DFT results

We ran r2SCAN on orthorhombic CaNi2Zn10 (Fmmm, #69) and found that its reflectance at 450 nm is 66 %, its reflectance at 550 nm is 66 %, its reflectance at 633 nm is 66 % and its reflectance at 650 nm is 66 %.
When monoclinic Pd8AlSe2 (C2/m, #12) is calculated with r2SCAN, the closest Pd–Se contact distance is 2.46 angstrom and the closest Pd–Al contact distance is 2.53 angstrom.
We ran r2SCAN on hexagonal Ta2Co3Ru (P6_3/mmc, #194) and found that its N(EF) is 1.19 per eV per atom.
When monoclinic C6H10S (C2/c, #15) is calculated with r²SCAN+rVV10, the formation energy is -0.02 eV/atom.
We ran r²SCAN+U on tetragonal Li6CrCl8 (I4/mmm, #139) and found that its closest Cr–Cl contact distance is 2.42 angstrom and its closest Li–Cl contact distance is 2.54 angstrom.
When tetragonal TaCo4Ga3 (I4/mmm, #139) is calculated with r2SCAN, the K0 is 199 GPa.
When monoclinic AgCrTiS4 (Cm, #8) is calculated with r2SCAN, the 4d orbital population per Ag atom (occupied states) is 9.8, the mean energy of the filled silver 4d states measured from the valence band edge is -3.43 eV, the 3d orbital population per Cr atom (occupied states) is 4.7, the mean energy of the filled chromium 3d states measured from the valence band edge is -2.28 eV, the 3d orbital population per Ti atom (occupied states) is 2.6 and the mean energy of the filled titanium 3d states measured from the valence band edge is -3.17 eV.
We ran r2SCAN on orthorhombic Nb2Pd3S8 (Pbam, #55) and found that its formation energy is -0.82 eV/atom.
When monoclinic K3USn2Se6 (C2/m, #12) is calculated with r²SCAN+rVV10, the ΔE_hull is 0.0 meV/atom, the cohesive energy Ec is 3.85 eV/atom, the theoretical density is 4.97 g cm⁻³ and the ΔEf with SOC is -1.190 eV/atom.
We ran r²SCAN+rVV10 on FrAuPuSe3 (Cmcm) and found that its volume is 30.3 Å3/atom.
We ran r2SCAN on tetragonal KRh2SbAs (I4mm, #107) and found that its ε1 at 633 nm is 11 and its imaginary part of the dielectric function at 633 nm is 11.
We ran r2SCAN on orthorhombic La2ScNiIr2Sn3 (Amm2, #38) and found that its partial DOS of Sn 5p states at EF per eV and Sn atom is 0.25.